- pristine RuAl(110), surface Al atom (bonded to 6 Ru and 4 Al, and to Cl and P of the adsorbate; level with the adsorbate-free surface's top heavy atom; one of 2 alike) beside reacted PCl3 (split into P (on Al and Ru) and 3 × Cl (on Al and Ru)), adsorbed at an areal density of 1.00/nm²: PBEsol ΔSCF on r²SCAN+rVV10 geometries (remark: its lab check passed, but had no case like this; its calibration, in a metal, may not carry over; other products may be lower) Al 2p3/2 core-level binding energy (CLBE, Fermi-level reference, aligned to one measured peak) 72.72 eV
- pristine AlN(10-10), surface Al atom (bonded to 3 N, and to Cl of the adsorbate; 0.1 Å below the adsorbate-free surface's top heavy atom; one of 2 alike) beside intact adsorbed SiH2Cl2, adsorbed at an areal density of 1.08/nm²: PBEsol ΔSCF on r²SCAN+rVV10 geometries (remark: its lab check passed, but had no case like this; its calibration, in a metal, may not carry over; at best metastable, as a reacted form is lower) aluminum 2p3/2 ionisation energy referred to the adsorbate-free surface's vacuum level after calibration against a single measured line 78.17 eV
- hydroxyl-covered (0001) face of alpha-Al2O3 bearing 15.3 bridged OH groups per square nanometre, surface Al atom (bonded to 5 O; 1.3 Å below the adsorbate-free surface's top heavy atom) beside the adsorbed product of the step OH* + CF3COOH → O2CCF3* + H2O, adsorbed at an areal density of 0.73/nm²: HSE06 ΔSCF on r²SCAN+rVV10 geometries (remark: its lab check passed, but had no case like this; its calibration, in a metal, may not carry over; the product may have lower forms) aluminum 2p3/2 ionisation energy referred to the adsorbate-free surface's vacuum level after calibration against a single measured line 77.84 eV
- pristine NiAl(110), surface Al atom (bonded to 6 Ni and 4 Al, and to Cl of the adsorbate; 0.1 Å above the adsorbate-free surface's top heavy atom; one of 2 alike) beside intact adsorbed BCl3, adsorbed at an areal density of 1.08/nm²: PBEsol ΔSCF on r²SCAN+rVV10 geometries (remark: its lab check passed, but had no case like this; its calibration, in a metal, may not carry over) Al 2p3/2 core-level binding energy (CLBE, Fermi-level reference, aligned to one measured peak) 72.91 eV
- clean Al(111), surface Al atom (bonded to 6 Al, and to Cl and Ti of the adsorbate; 0.3 Å above the adsorbate-free surface's top heavy atom; one of 2 alike) beside intact adsorbed TiCl4, adsorbed at an areal density of 0.91/nm²: PBEsol ΔSCF on r²SCAN+rVV10 geometries (remark: its lab check passed, but had no case like this) Al 2p3/2 core-level binding energy (CLBE, Fermi-level reference, aligned to one measured peak) 73.12 eV, Al 2p3/2 BE shift from the substrate signal 0.48 eV
- amorphous SiO2 surface at a coverage of 4.1 OH per nm², Al atom (bonded to H and 2 C, and to O of the surface) of intact adsorbed AlHMe2, adsorbed at an areal density of 0.69/nm²: PBEsol ΔSCF on r²SCAN+rVV10 geometries (remark: its lab check passed, but had no case like this; one small patch, and a learned potential made the glass; the surface is metastable, as it has a lower form; its calibration, in a metal, may not carry over; at best metastable, as a reacted form is lower) aluminum 2p3/2 ionisation energy referred to the adsorbate-free surface's vacuum level after calibration against a single measured line 78.09 eV